Computed values

PmErCl6 (space group P-6); DFT-r2SCAN; ΔHf -2.62 eV atom⁻¹